First-principles data

Q: What does r2SCAN+rVV10 give for SrCaPbSnO6 (Pc)?
A: The hole eff. mass (directional harmonic avg.) is 2.964 m₀ and the mixing energy relative to Sr₂PbSnO₆ and Ca₂PbSnO₆ in the P21/c structure is 7.613 meV atom⁻¹.

Q: What does HSE give for GdYO2F2 (C2/m) (remark: doubtful)?
A: The hole eff. mass (directional harmonic avg.) is 2.765 m₀.

Q: What does r²SCAN give for CuYS₂ (P2/m)?
A: The hole eff. mass (directional harmonic avg.) is 0.564 m₀.

Q: What does DFT-LDA give for HgZnMgO₃ (P2/m) (remark: doubtful)?
A: The hole eff. mass (directional harmonic avg.) is 1.137 m₀.

Q: What does HSE give for WLiNa₂O₃F₃ (R3) (remark: doubtful)?
A: The hole eff. mass (directional harmonic avg.) is 5.823 m₀.

Task: estimate the r²SCAN result for AgLaSrSSe₂ (Cmcm).
Answer: hole eff. mass (directional harmonic avg.) 0.867 m₀

Q: What does AK13 give for Mg₇BaO₈ (P6̄m2)?
A: The hole eff. mass (directional harmonic avg.) is 1.468 m₀.

Q: What does mBEEF give for Zn₃Mg₃S₂Se₂Te₂ (C2) (remark: doubtful)?
A: The hole eff. mass (directional harmonic avg.) is 0.457 m₀.

Task: estimate the r²SCAN result for V₂MgBa₂O₈ (R3̄m) (remark: doubtful).
Answer: hole eff. mass (directional harmonic avg.) 1.834 m₀

Task: estimate the GGA-PBEsol result for Li2Ta2SeS3 (P3m1).
Answer: hole eff. mass (directional harmonic avg.) 0.623 m₀, polycrystalline shear modulus in the Voigt-Reuss-Hill approximation 61.71 GPa, Young's modulus E in the Hill approximation 149.8 GPa, C11 205.0 GPa and C12 49.53 GPa

Q: What does TASK give for AuRb₄I₃ (Cmmm) (remark: doubtful)?
A: The hole eff. mass (directional harmonic avg.) is 7.320 m₀.

Task: estimate the rVV10 result for Al₃As₃Si₃SeS₂ (P31m).
Answer: hole eff. mass (directional harmonic avg.) 0.353 m₀, polycrystalline shear modulus in the Voigt-Reuss-Hill approximation 19.82 GPa, Young's modulus E in the Hill approximation 49.91 GPa, Γ-point frequency of the computational cell's topmost phonon branch 481.9 cm-1, mixing energy relative to AlAsSiS and AlAsSiSe in the P3m1 structure -1.749 meV atom⁻¹ and ν (Hill average) 0.259

Task: estimate the OFR2 result for AlGa₄ScN₆ (P3m1).
Answer: hole eff. mass (directional harmonic avg.) 0.628 m₀

Q: What does GGA-PBEsol give for CaCs₂I₄ (I4/mmm)?
A: The hole eff. mass (directional harmonic avg.) is 1.641 m₀, the polycrystalline shear modulus in the Voigt-Reuss-Hill approximation is 5.10 GPa, the Young's modulus E in the Hill approximation is 13.49 GPa, the C11 is 28.69 GPa and the C12 is 3.21 GPa.

Q: What does HSE give for Rh4S3OCl4 (P3m1) (remark: doubtful)?
A: The hole eff. mass (directional harmonic avg.) is 2.122 m₀.

Q: What does TASK give for Hg₃Cd₂ZnTe₆ (P3m1)?
A: The hole eff. mass (directional harmonic avg.) is 0.141 m₀.

Task: estimate the GGA-PBEsol result for Zn2Sn2S3Se (Cm) (remark: doubtful).
Answer: hole eff. mass (directional harmonic avg.) 0.581 m₀

Task: estimate the GGA-PBEsol result for AlLiS₂ (P4̄m2) (remark: doubtful).
Answer: hole eff. mass (directional harmonic avg.) 1.163 m₀

Task: estimate the r²SCAN result for SnAlNaTe₄ (I4̄) (remark: doubtful).
Answer: hole eff. mass (directional harmonic avg.) 1.141 m₀

Q: What does r²SCAN give for ordered PtSe₀.₂₅S₀.₇₅ (I4̄2m) (remark: doubtful)?
A: The hole eff. mass (directional harmonic avg.) is 0.492 m₀.

Q: What does WC give for GeBiF₅ (C2/c)?
A: The hole eff. mass (directional harmonic avg.) is 0.628 m₀.

Task: estimate the mBEEF result for K2Cd2SSe2 (C2/m) (remark: doubtful).
Answer: hole eff. mass (directional harmonic avg.) 0.845 m₀

Q: What does TASK give for ScGaAlN3 (I4mm)?
A: The hole eff. mass (directional harmonic avg.) is 0.387 m₀.

Q: What does r²SCAN give for SnLiNaO₃ (C2) (remark: doubtful)?
A: The hole eff. mass (directional harmonic avg.) is 2.778 m₀.